{"formula": "Zn2GeS4", "sg": "I-42m, tetragonal", "case": "at 300 K", "xc": "r2SCAN meta-GGA", "lattice thermal conductivity within one 100 nm grain (a) [W/(m K)]": 4.1, "lattice thermal conductivity within one 100 nm grain (b) [W/(m K)]": 4.1, "lattice thermal conductivity within one 100 nm grain (c) [W/(m K)]": 7.2}